DFT results

According to transition-state theory on rev-vdW-DF2//r2SCAN+rVV10 (no better than guessing on published processes), the initial uptake of bis(tert-butylimido)bis(dimethylamido)molybdenum after the inhibitor butylphosphonic acid (100 Pa; a full layer wherever it stays) on clean TiN(100) versus amorphous SiO2 with a surface OH density of 4.1 per nm² (precursor at 10 Pa) (remark: this method missed its lab check on sticking probabilities; first steps on ideal surfaces, not a film's selectivity; one patch of a glass that a learned potential made; the slab has a lower form; this approach missed its lab check on selectivity; uptake on SiO2 is rough; uptake on TiN(100) is rough) has a decimal log of the ratio of uptake rates on TiN(100) and on SiO2 at 150 °C of -114.1, a decimal log of the ratio of uptake rates on TiN(100) and on SiO2 at 250 °C of -92.3 and a decimal log of the ratio of uptake rates on TiN(100) and on SiO2 at 350 °C of -77.4.